formula	case	method	remark	result
low-cristobalite SiO2(101) carrying 4.9 single silanol (≡Si–OH) sites per nm²	etch step (*CH2)SiF3 + HCl(g) → *CH3 + SiClF3(g) (HCl breaking the last Si-C back bond), 1.63 nm² supercell	transition-state theory on rev-vdW-DF2//r2SCAN+rVV10	r2SCAN+rVV10 missed its lab check on barriers	log10 of the reaction rate per free site in s⁻¹ from the gas phase at 1 Torr and 25 °C -25.4; log10 of the reaction rate per free site in s⁻¹ from the gas phase at 1 Torr and 250 °C -13.6; log10 of the reaction rate per free site in s⁻¹ from the gas phase at 1 Torr and 600 °C -7.3; log10 of the forward rate constant (s⁻¹) at 25 °C, starting from the adsorbed reactant -22.4; log10 of the forward rate constant (s⁻¹) at 250 °C, starting from the adsorbed reactant -7.8; log10 of the forward rate constant (s⁻¹) at 600 °C, starting from the adsorbed reactant -0.1
(110) surface of silicon with every outermost atom terminated by a single hydrogen atom	etch step (*Si)Si(OH)3 + H2O2(g) → *Si(OH) + Si(OH)4(g) (H2O2 breaking the last Si-Si back bond; once the site has reacted with 2 H2O), 1.25 nm² supercell	transition-state theory on r2SCAN+rVV10	this method missed its lab check on barriers; a lower path may exist	log10 of the reaction rate per free site in s⁻¹ from the gas phase at 1 Torr and 25 °C -8.2; log10 of the reaction rate per free site in s⁻¹ from the gas phase at 1 Torr and 250 °C -4.3; log10 of the reaction rate per free site in s⁻¹ from the gas phase at 1 Torr and 600 °C -2.1; log10 of the forward rate constant (s⁻¹) at 25 °C, starting from the adsorbed reactant -5.9; log10 of the forward rate constant (s⁻¹) at 250 °C, starting from the adsorbed reactant 1.6; log10 of the forward rate constant (s⁻¹) at 600 °C, starting from the adsorbed reactant 5.6
otherwise H-covered Ge(001)-2×1	reaction AsCl3(g) → AsCl2* + Cl* (dissociative adsorption) at the two atoms of one dimer (bare Ge and bare Ge), 2.56 nm² cell	transition-state theory on rev-vdW-DF2//r2SCAN+rVV10	r2SCAN+rVV10 missed its lab check on barriers; a barrierless path may exist	log10 of the reaction rate per free site in s⁻¹ from the gas at 1 Torr and 500 °C 4.1
GaN(10-10) surface with one OH on every surface Ga atom and one H on every surface N atom	etch step *NH + HF(g) → F (on 1 Ga) + *NH-H (HF splitting its H-F bond), 0.99 nm² supercell	transition-state theory on RPBE//r2SCAN+rVV10	not checked against measurements	log10 of the reaction rate per free site in s⁻¹ from the gas phase at 1 Torr and 250 °C -12.7; log10 of the reaction rate per free site in s⁻¹ from the gas phase at 1 Torr and 600 °C -6.6; log10 of the forward rate constant (s⁻¹) at 25 °C, starting from the adsorbed reactant -20.4; log10 of the forward rate constant (s⁻¹) at 250 °C, starting from the adsorbed reactant -6.2; log10 of the forward rate constant (s⁻¹) at 600 °C, starting from the adsorbed reactant 1.3